Calculated properties

formula; symmetry; case; method; remark; result
Li2CaOTe; P4/mmm, #123; lattice parameters set to Li2CaOSe values; HSE06; -; computed band gap 2.4 eV
SrGaB2S6; R-3, #148; -; LDA; -; heat of formation -0.8 eV atom⁻¹
TaWCu2; Pm, #6; -; HSE06; -; "density of electronic states g(E) within roughly 0.2 eV on either side of the Fermi level 0.425 states/eV per atom; mean magnitude of the group velocity on the Fermi surface 4.626 10⁵ m/s; Voigt–Reuss–Hill shear modulus 48.33 GPa; modulus of elasticity (Hill average) 133.9 GPa; Poisson's ratio (Voigt–Reuss–Hill average) 0.386; longitudinal sound speed in the polycrystalline material 4.280 km s⁻¹"
Mg2CdZnO4; P-4m2, #115; -; r2SCAN; without LO-TO splitting; highest phonon wavenumber at q = 0 (without LO–TO splitting) 629 cm-1
L12 Mn3Ge; Pm-3m; -; PBEsol; -; mean atomic volume 12 Å³ per atom
L12 NbRh3; -; under biaxial strain of +1.5% in the (110) plane; r2SCAN+rVV10; -; "density of electronic states g(E) within roughly 0.2 eV on either side of the Fermi level 0.541 states/eV per atom; mean magnitude of the group velocity on the Fermi surface 5.350 10⁵ m/s"
AgAuS; P2_1/m, #11; under biaxial strain of +2% in the (100) plane; r2SCAN+D3(BJ); without LO-TO splitting; highest phonon wavenumber at q = 0 (without LO–TO splitting) 323 cm-1
TiRuNiAl; F-43m, #216; -; MS2; -; "density of electronic states g(E) within roughly 0.2 eV on either side of the Fermi level 0.749 states/eV per atom; mean magnitude of the group velocity on the Fermi surface 3.182 10⁵ m/s"
InAl2N3; P3m1; -2% uniaxial strain along [0001]; PBEsol; -; computed minimum direct energy gap 1.290 eV
CaY2Te3; P-3m1, #164; -; vdW-DF-C09; -; mean atomic volume 29 Å³ per atom
VTaCSe2; P3m1, #156; under biaxial strain of +0.75% in the (11-20) plane; rVV10; -; frequency of the lowest Γ-point optical mode (negative values denote imaginary frequencies) 98.33 cm-1
Zn6S3TeSe2; C2; -; r2SCAN; -; me* 0.16 m₀
Cu2In2SO3; Cm, #8; -; PBEsol; without LO-TO splitting; highest phonon wavenumber at q = 0 (without LO–TO splitting) 591 cm-1
Co2GaGe; Fm-3m; -; revTPSS; -; mean atomic volume 12 Å³ per atom
Ti3Ta3Si4; Amm2, #38; -; PET-OMAD-S (machine-learned potential); without LO-TO splitting; highest phonon wavenumber at q = 0 (without LO–TO splitting) 477 cm-1
AlB2N3; I-4m2, #119; under biaxial strain of +0.5% in the (001) plane; r2SCAN; -; "cell length a 2.726 Å; lattice constant c 11.86 Å; D_calc 3.415 g cm⁻³; mean distance to the closest neighbouring atom 1.653 Å; min. B–1NN distance 1.617 Å; longest B–X distance (X = first-shell neighbor) 1.624 Å"
BaPbC4N4S4; C2, #5; -; HSE06; -; computed band gap 3.9 eV
yttrium hafnate pyrochlore; -; -; r2SCAN; -; mean atomic volume 13 Å³ per atom
MgHg4STe4; I-4m2, #119; -; HSE06; -; mean atomic volume 33 Å³ per atom
CaCdBr2; R-3m, #166; -; PET-OMat-S (machine-learned potential); "doubtful: it relaxed to a cell whose proportions differ from the given one's by over 8%; without LO-TO splitting"; highest phonon wavenumber at q = 0 (without LO–TO splitting) 227 cm-1
CdSc2SeTe3; P1, #1; -; r2SCAN; doubtful; me* 0.62 m₀
Heusler MnCo2Ge; -; under biaxial strain of -4.5% in the (001) plane; PBEsol; -; mean atomic volume 11 Å³ per atom
Ag5In; R32, #155; -; r2SCAN; -; frequency of the lowest Γ-point optical mode (negative values denote imaginary frequencies) 65.68 cm-1
Y2FeZnC; P4/mmm, #123; -; HSE12s; without LO-TO splitting; highest phonon wavenumber at q = 0 (without LO–TO splitting) 698 cm-1
Rb2NaIrCl6; Fm-3m; -; MACE-MPA-0+D3(BJ) (machine-learned potential); -; "longitudinal sound speed in the polycrystalline material 3.409 km s⁻¹; polycrystalline transverse sound velocity 1.926 km s⁻¹; θD^el 214.6 K"
Heusler ZrPd2Al; Fm-3m, #225; -; revTPSS; -; mean atomic volume 16 Å³ per atom
V2BC; Amm2, #38; lattice parameters set to Ti2BC values; PBEsol; -; "density of electronic states g(E) within roughly 0.2 eV on either side of the Fermi level 0.611 states/eV per atom; mean magnitude of the group velocity on the Fermi surface 3.448 10⁵ m/s"
R-31; P2_1, #4; -; r2SCAN+D3(BJ); -; frequency of the lowest Γ-point optical mode (negative values denote imaginary frequencies) 56.88 cm-1
VIrGe; F-43m; -; r2SCAN; -; "D_calc 10.74 g cm⁻³; mean distance to the closest neighbouring atom 2.512 Å; cell length a 5.801 Å; mean bond length between the Ir site and its 8 nearest neighbours 2.512 Å"
NbNiSi; Imma, #74; -; HISS; -; computed band gap 0.0 eV
SrCaTe2; P4/mmm; -; r2SCAN0; -; computed band gap 3.3 eV
TiAg5; P4/mmm; on the lattice of ZrAg5; r2SCAN; -; "density of electronic states g(E) within roughly 0.2 eV on either side of the Fermi level 0.462 states/eV per atom; spin polarization P close to the Fermi level 16.04 %; maximum atom-resolved spin moment 1.145 μB; unscreened plasma energy averaged over polarisation directions 5.089 eV; bare in-plane plasma frequency ωp,ab 5.192 eV; ħω_p,c 4.877 eV"